LAK predicts that SnZr2Pb3O9 (Cm) has an enthalpy of formation of -2.47 eV per atom. r²SCAN gives CuIr (Fddd) a bulk elastic modulus of 262 GPa. HISS predicts that the (001) surface of HfCoAl2 (Cmcm) (13.2 Å film) has a work function of 3.97 eV. SevenNet-l3i5 (machine-learned potential) predicts that KRb2Ag3O6 (P2/m) has a bulk elastic modulus of 38 GPa. SOGGA11 predicts that the point defect Pt_Sc^{0} in Pt2RhSc (P4/mmm) (32-atom supercell, referenced to the pure elements) has a ΔE_f of 3.60 eV. HISS predicts that the (0001) face of Ni (R-3m) (12.0 Å thick layer) has a computed E_g of 0.00 eV. In the lab, bulk Ni (phase not stated) shows a band gap of 0 eV (a metal, no gap). SevenNet-l3i5 (machine-learned potential) gives the (11-20) surface of ScSb (P63/mmc) (10.2 Å film) an E_surf of 1.02 J/m2. r²SCAN predicts that Y2SiS (I41/amd) has a cell volume per atom of 23.3 A^3/atom. GGA-PBEsol predicts that the (110) surface of TiMnRuAl (F-43m) (4.2 Å film) (remark: doubtful) has a work function of 4.48 eV. r²SCAN gives the (110) face of Al2NiPtCo2 (P4mm) (5.9 Å thick layer) an E_surf of 2.04 J/m2. GGA-PBEsol predicts that the point defect O_N in SnSc3N2 (P63/mmc) (1 of 12 replaced) has an average DOS within approximately ±0.4 eV of the Fermi level of 0.268 states/eV per atom. GGA-PBEsol predicts that Al6CrHf (P4/mmm) has an average DOS within approximately ±0.4 eV of the Fermi level of 0.423 states/eV per atom, a spin polarization near the Fermi level of 4.84 % and a maximum site-projected spin moment of 1.916 μ_B. GGA-PBEsol predicts that the (11-20) face of CaSrNF (R3m) (5.4 Å thick layer) has an electron affinity of 2.21 eV. r²SCAN gives the point defect Sc_Zr (site 1 of 2) in GaCuZr (P-6m2) (1 of 12 replaced) an average DOS within approximately ±0.4 eV of the Fermi level of 0.413 states/eV per atom. HSE predicts that the (111) face of Sn2Sc6N (Fm-3m) (10.3 Å thick layer) has an average DOS within approximately ±0.2 eV of the Fermi level of 0.863 states/eV per atom. GGA-PBEsol gives NiRhSi4 (R-3m) a cell volume per atom of 14.0 A^3/atom. PET-OMat-S (machine-learned potential) predicts that Pd2Si (Fm-3m) has a lowest zone-center optical phonon frequency (negative if imaginary) of 184.7 cm⁻¹. HSE gives the (110) face of VHf4N4 (I4/m) (9.8 Å thick layer) a computed E_g of 0.00 eV. GGA-PBEsol gives the (100) surface of Sc2PdSi2 (P4/mbm) (6.3 Å film) an E_surf of 1.84 J/m2. rMS-RPBEl predicts that the (010) face of Mg2B (C2/m) (9.4 Å thick layer) has an E_surf of 1.15 J/m2. HSE predicts that a slab model of the (100) surface of Mo2Y2Ge2C (roughly 9 angstroms thick, using the ordered phase's crystallographic axes) has a computed E_g of 0.00 eV. vdW-DF predicts that Ge substituting for In in BaIn2Sb (P4mm) (1 in 16) has an average DOS within approximately ±0.4 eV of the Fermi level of 0.333 states/eV per atom. GGA-PBEsol predicts that the (100) face of TaHf4N4 (I4/m) (14.0 Å thick layer) has a work function of 2.83 eV. PET-OMat-S (machine-learned potential) gives PdSnSe2 (R-3m) a lowest zone-center optical phonon frequency (negative if imaginary) of 77.21 cm⁻¹.